Computed values

compound; case; functional; remark; result
gaseous Si(GeH3)F3; name: trifluoro(germyl)silane; PBE0-D3(BJ)//ωB97X-D3(BJ); not checked against measurements; "AIE 10.27 eV; EA_ad 0.19 eV; vertical detachment energy of the anion 1.76 eV"
cherepanovite (rhodium monoarsenide); geometry optimized at the r²SCAN level, axis convention b < a < c; HSE06 + Boltzmann transport with a constant mean free path; "the same calculation in r2SCAN missed its lab check; the mean Hall coefficient's sign depends on the scattering that is assumed"; "low-field ordinary Hall constant at 295 K for a field applied along the a direction (positive if hole-like) -1.15 ×10⁻¹⁰ m³/C; low-field ordinary Hall constant at 295 K for a field applied along the b direction (positive if hole-like) -2.08 ×10⁻¹⁰ m³/C; weak-field ordinary Hall constant at 295 K for a c-axis field (positive if hole-like) -0.955 ×10⁻¹⁰ m³/C; orientationally averaged weak-field ordinary Hall coefficient at 295 K -1.39 ×10⁻¹⁰ m³/C"
magnesium cluster containing 5 atoms, supported on tungsten(110); lowest-energy 2D structure, lying flat; r²SCAN+rVV10; -; "minimum Mg-Mg interatomic distance in the cluster 3.07 Å; shortest adsorbate–W(surface) distance 2.77 Å; cluster charge by Bader (QTAIM) partitioning 5.79 e; Hirshfeld-partitioned net spin moment on the supported cluster 0.0 Bohr magnetons; cluster–support adhesion energy, E_adh (gas-phase cluster fixed in the adsorbed geometry as reference, positive for binding) 11.13 eV"
ethylenediamine-assisted hydrolysis of the Si–Si bond in the silicon cluster model Si(OH)3-SiH3 in aqueous solution; plus 3 explicit H2O, etchant conc. 1 M, proceeding associatively; r²SCAN-D4/SMD//B3LYP-D4; this method missed its lab check; "G_rel of the 4th TS (H transfer, 25 °C, zero at separated reactants) -7.5 kJ mol⁻¹; ΔG of the product complex vs. separated reactants (25 °C) -112.7 kJ mol⁻¹"
Rh/Rh(111), single adatom at an A-type step with alternating Rh and Zn edge atoms; -; transition-state theory on r²SCAN+rVV10 with PBEsol's prefactor; "this method missed its lab check on barriers; the slab's magnetism may be an artefact; the added element's arrangement is assumed"; "jump rate per path over the step edge to the lower terrace at 25 °C 0.0015 s⁻¹; jump rate per path over the step edge to the lower terrace at 100 °C 1.7 s⁻¹; jump rate per path over the step edge to the lower terrace at 250 °C 5200 s⁻¹; jump rate per path over the step edge to the lower terrace at 400 °C 440000 s⁻¹"
the reaction NH* + O* → OH* + N* on Al-terminated Al3Ti(110); -; RPBE//rev-vdW-DF2; -; activation barrier with respect to the separately adsorbed reactants 1.05 eV
Mo(110) with 3.6 Cl per nm² on its terrace; etch step *MoCl3 + *Cl → MoCl4(g) (the Mo is an adatom, and takes Cl from the terrace), 1.12 nm² cell; transition-state theory on RPBE//r²SCAN+rVV10; "not checked against measurements; the products lie above the transition state"; "log10 k for crossing the barrier at 25 °C (k in s⁻¹) 6.5; log10 k for crossing the barrier at 250 °C (k in s⁻¹) 9.4; log10 k for crossing the barrier at 600 °C (k in s⁻¹) 11.0"
near-interface H interstitial in nitrided SiO2/4H-SiC on the polar faces; 1.2 Å into the amorphous SiO2 from interface 2, the C face, (000-1), of 4H-SiC against nitrided SiO2, bonded to 1 N at charge +1, bonded to 1 C at charge -1, Fermi level at the VBM of 4H-SiC, against H2 molecules; r²SCAN; "one site in one model; probably a metastable form; not checked against measurements"; E^f (q = -1) 1.06 eV
interstitial Cl in amorphous In-Ga oxide (In:Ga = 3:1); at a site where it rests at charge -1 as a chloride ion, with Cl bonded to In at 2.56 Å, In at 2.63 Å, Fermi level at the conduction band minimum, against ½Cl2; DD-PBE0; "a learned potential made the glass; not checked against measurements; one site in one model"; defect formation energy E^f[X^q] for q = -1 -0.24 eV
O-terminated TiN(111) (1 ML of O on the sites of the next N layer, with H on one third of the O atoms); "surface Ti atom (bonded to 2 O and 3 N, and to N of the adsorbate; 1.0 Å below the adsorbate-free surface's top heavy atom; one of 2 alike) beside adsorbed atomic N, at a coverage of 1.08/nm²"; RPBE ΔSCF on r²SCAN+rVV10 geometries; "its lab check passed, but had no case like this; an idealized termination; a bond of the surface opens"; Ti 2p3/2 binding energy shift relative to the substrate peak 0.56 eV
the reaction SiClOC(CH3)(CHC(CH3)(O))* → acac* + SiCl* on Co/Si-terminated CoSi2(110); acac: acetylacetonate; harmonic transition-state theory on rev-vdW-DF2; this method missed its lab check on barriers; "log10(k1/s⁻¹), forward step, T = 200 °C 5.0; log10(k1/s⁻¹), forward step, T = 300 °C 6.4; log10(k1/s⁻¹), forward step, T = 400 °C 7.4; log10(k_rev/s⁻¹) at 300 °C, per site at unit coverages 4.4"
reaction Al(N(CH3)2)(iPr-amd)* → Al(iPr-amd)* + N(CH3)2* on Al/Co-terminated CoAl(110); iPr-amd: N,N'-diisopropylacetamidinate; RPBE//rev-vdW-DF2; -; forward barrier Ea,fwd, referenced to the adsorbed reactant 0.87 eV
gas-phase reaction TaI5 + NH3 → TaI4(NH2) + HI; -; r²SCAN-D4//PBE0-D3(BJ); not checked against measurements; 298 K reaction enthalpy 13.5 kJ mol⁻¹
elementary step Rh(C2H4)Cl2* → RhCl2* + C2H4* on RhAl(110) with mixed Al/Rh termination; -; optB88-vdW//rev-vdW-DF2; this method puts whole depositions too far uphill; energy change of the surface reaction, each species adsorbed on its own -0.35 eV
non-crystalline Si3N4 with 4.3 surface NH2 and 4.3 surface NH per square nanometer; "reaction N-[C4H8O]* + Ru(EtCp)(dmpd) → N-Ru(EtCp)* + [C4H8O]dmpd* (Ru(EtCp)(dmpd) = (2,4-dimethylpentadienyl)(ethylcyclopentadienyl)ruthenium) at a full inhibitor layer of butanal (bound by butanal → C4H8O*; 0.9 per nm²), cell footprint 1.16 nm², gas pressure set to 10 Pa"; transition-state theory on rev-vdW-DF2//r²SCAN+rVV10; "not checked against measurements; crowded by its periodic images; from a constrained structure, not a true saddle; its edge-sharing tetrahedra may be unusually reactive; one patch of a glass that a learned potential made; the final products' energy is unknown; the slab has a lower form; with estimated vibrations"; "log10(r_net / s⁻¹) per site at 150 °C, competing reactions neglected -65.3; log10(r_net / s⁻¹) per site at 250 °C, competing reactions neglected -53.0; log10(r_net / s⁻¹) per site at 350 °C, competing reactions neglected -44.6"
cleavage of the Sn–O bond by aqueous OH⁻ in the Sn(OH)3-OSn(OH)3 cluster model of SnO2; 4 additional explicit water molecules, 1 M etchant, hydrolysis; r²SCAN-D4/SMD//B3LYP-D4; "this method missed its lab check; the change with temperature is unreliable; the metal has fewer neighbors than in many solids, so may react far more easily than its film; the metal may hold too few waters; ωB97M-V's barriers on metals are below measured ones; forms with a further bridge, which can be much lower, were left out"; log10 k (Eyring, per bond, k in s⁻¹, 80 °C, 1 M etchant) 6.7